Calculations on a Ti dopant on a Si site (TiSi) in nickel disilicide (NiSi2) (No. 225) (1 in 16) with DFT-r2SCAN yield a lattice parameter along the a axis of 5.408 Å, an avg. dopant–NN distance (4 neighbors) of 2.381 Å and a change in cell volume per atom of 1.024 %. Calculations on Pt2MnZr (No. 139) with DFT-r2SCAN yield a lattice parameter along the a axis of 4.110 Å and a cell parameter along the c axis of 7.795 Å. Calculations on Nb2Ta2CN (No. 156) with DFT-r2SCAN yield a lattice parameter along the a axis of 3.117 Å, a cell parameter along the c axis of 9.793 Å, a mass density of 11.57 g/cc, an avg. NN distance r_NN of 2.179 Å and a shortest interatomic distance of 2.162 Å. With DFT-r2SCAN, we obtain for a Sn dopant on an Al site (SnAl) (site 1 of 4) in Al2GaAsSb2 (No. 156) (1 in 16) a lattice parameter along the a axis of 4.264 Å, a cell parameter along the c axis of 20.93 Å, an avg. dopant–NN distance (4 neighbors) of 2.714 Å and a change in cell volume per atom of 1.289 %.